2H-phase MoSe₂ (P63/mmc) with 4.17% Fe-for-Mo substitution (dopant concentration 6.7×10²⁰ cm⁻³), bulk layered crystal, periodic array of neutral dopants, at the undoped r2SCAN+rVV10 lattice, second-lowest competing form, site symmetry -6m2 by r²SCAN+rVV10 (remark: not checked against measurements) -> energy relative to the lowest-energy form with site symmetry mm2 0.14 eV, average Fe nearest-neighbor distance 2.542 Å, distance of Fe from the ideal lattice position 0.00 Å, net magnetic moment per dopant 2 μB